Simulation summary

* CH3 on the Al-terminated (10-11) surface of Ni2Al3: rev-vdW-DF2 (remark: this method missed its lab check on binding energies) ΔG_ads (harmonic approximation, 200 °C, 10 Pa) -1.46 eV, ΔG_ads (harmonic approximation, 300 °C, 10 Pa) -1.23 eV, ΔG_ads (harmonic approximation, 400 °C, 10 Pa) -1.01 eV
* AlH2(CH3) on Al-terminated ZrAl3(110) with the ZrAl₃-type (D0₂₃) structure: optB88-vdW//rev-vdW-DF2 (remark: the same calculation in rev-vdW-DF2 missed its lab check on binding energies) ΔG_ads (harmonic approximation, 200 °C, 10 Pa) -0.81 eV, ΔG_ads (harmonic approximation, 300 °C, 10 Pa) -0.55 eV, ΔG_ads (harmonic approximation, 400 °C, 10 Pa) -0.28 eV
* Al(CH3CH(CH2)CH3)I2 adsorbed on Al/Cu-terminated θ-CuAl2(101): optB88-vdW//rev-vdW-DF2 (remark: the same calculation in rev-vdW-DF2 missed its lab check on binding energies; some starts fell apart, so it may be short-lived) ΔG_ads (harmonic approximation, 200 °C, 10 Pa) -0.58 eV, ΔG_ads (harmonic approximation, 300 °C, 10 Pa) -0.30 eV, ΔG_ads (harmonic approximation, 400 °C, 10 Pa) -0.02 eV
* Al/Ru-terminated RuAl(110) with adsorbed HN(CH3)2: rev-vdW-DF2 (remark: this method missed its lab check on binding energies) ΔG_ads (harmonic approximation, 200 °C, 10 Pa) 0.02 eV, ΔG_ads (harmonic approximation, 300 °C, 10 Pa) 0.27 eV, ΔG_ads (harmonic approximation, 400 °C, 10 Pa) 0.52 eV